First-principles data

[DFT (PBEsol)] rock salt Al0.75Sc0.25N with Ca on 2.08% of the cation sites and Si on 2.08% of the cation sites, stress-free, one quasi-random Al34Sc12SiCaN48 cell (remark: the same calculation in r2SCAN+rVV10 missed its lab check): energy relative to the wurtzite phase = 97.3 meV per formula unit
[r²SCAN+rVV10] zb-AlN:Mg,Hf with Mg on 25% and Hf on 25% of cation sites, fully relaxed, single Al24Mg12Hf12N48 SQS (remark: not checked against measurements): energy relative to the wurtzite phase = 37.0 meV per formula unit